DFT results

r²SCAN run on yttrium hydride oxide in Pnma, orthorhombic finished: net magnetization = 0.00 μB/atom
PBE run on FeH6HfNa in F-43m, cubic finished: net magnetization = 0.00 μB/atom